Simulation summary

Formula  Symmetry  System  Theory  Calculated energy band gap [eV]
MgTe2Zn  P-4m2  +1% biaxial strain in the (100) plane  TASK  2.90